DFT results

Cd6Co (space group R-3) by HSE12s (remark: doubtful) → spin polarisation near the Fermi level 3.40 %